Simulation summary

Compound; Space group; Theory; Formation energy [eV per atom]
Li3Cu2Al; P-3m1; r2SCAN; -0.12